1. NbSSe, sheet: DFT-PBEsol computed band gap 0.00 eV
2. Mg5ZnO6 (Amm2), Li substituting for Mg (site 4 of 5), 3.33% Li: DFT (r2SCAN) lattice constant a 4.196 Å, lattice constant b 3.486 Å, lattice constant c 18.06 Å, mean distance from the doped site to its 5 nearest neighbours 2.098 Å, change in volume per atom -0.410 %
3. InGaSe₂ (P3̄m1), 2D sheet, 2 layers: HSE06@PBE ionization energy 6.06 eV
4. YRu₃B₂ (P6/mmm), neutral Ru vacancy, 36-atom cell: DFT-PBEsol mean outward shift of the defect site's first shell of neighbours 0.003 Å, largest shift of a host atom 0.105 Å